Computed values

[r²SCAN] tetragonal PdPtZn (space group I4mm): Vzz(Pd) = 2.47 ×10²¹ V/m², asymmetry parameter of the electric field gradient at Pd = 0.00, Pd quadrupolar coupling constant CQ (absolute value) = 39.4 MHz, highest ν_NQR(Pd) = 11.8 MHz, Vzz(Zn) = -1.51 ×10²¹ V/m², asymmetry parameter of the electric field gradient at Zn = 0.00
[r²SCAN] monoclinic Sr2ZnO3 (space group C2/c): Vzz(Zn) = 3.85 ×10²¹ V/m², asymmetry parameter of the electric field gradient at Zn = 0.99, Zn quadrupolar coupling constant CQ (absolute value) = 11.4 MHz, highest ν_NQR(Zn) = 3.01 MHz
[r²SCAN] YCoIn2 (space group Cmcm): Vzz(Y) = -4.65 ×10²¹ V/m², asymmetry parameter of the electric field gradient at Y = 0.89, Vzz(Co) = 4.99 ×10²¹ V/m², asymmetry parameter of the electric field gradient at Co = 0.88, Co quadrupolar coupling constant CQ (absolute value) = 50.7 MHz, highest ν_NQR(Co) = 9.94 MHz
[r²SCAN] tetragonal CsTlTcF6 (space group P4_2nm): Vzz(Tc) = 1.24 ×10²¹ V/m², asymmetry parameter of the electric field gradient at Tc = 0.39, Tc quadrupolar coupling constant CQ (absolute value) = 3.86 MHz, highest ν_NQR(Tc) = 0.635 MHz
[r²SCAN] orthorhombic TiPd3Cu (space group Cmcm): Vzz(Ti) = -1.30 ×10²¹ V/m², asymmetry parameter of the electric field gradient at Ti = 0.34, Ti quadrupolar coupling constant CQ (absolute value) = 7.79 MHz, highest ν_NQR(Ti) = 1.65 MHz, Vzz(Cu) = -4.16 ×10²¹ V/m², asymmetry parameter of the electric field gradient at Cu = 0.16
[r²SCAN] tetragonal CoPt4 (space group I4/m): Vzz(Co) = 0.56 ×10²¹ V/m², asymmetry parameter of the electric field gradient at Co = 0.00, Co quadrupolar coupling constant CQ (absolute value) = 5.64 MHz, highest ν_NQR(Co) = 1.21 MHz
[r²SCAN+rVV10] CdAl4Sb4S (space group R3m): Vzz(Cd) = -6.66 ×10²¹ V/m², asymmetry parameter of the electric field gradient at Cd = 0.00, Vzz(S) = 0.22 ×10²¹ V/m², asymmetry parameter of the electric field gradient at S = 0.00, S quadrupolar coupling constant CQ (absolute value) = 0.366 MHz, highest ν_NQR(S) = 0.183 MHz
[r²SCAN] hexagonal TiRhIn (space group P-62m): Vzz(Ti) = 1.17 ×10²¹ V/m², asymmetry parameter of the electric field gradient at Ti = 0.97, Ti quadrupolar coupling constant CQ (absolute value) = 6.98 MHz, highest ν_NQR(Ti) = 1.34 MHz, Vzz(In) = 12.8 ×10²¹ V/m², asymmetry parameter of the electric field gradient at In = 0.37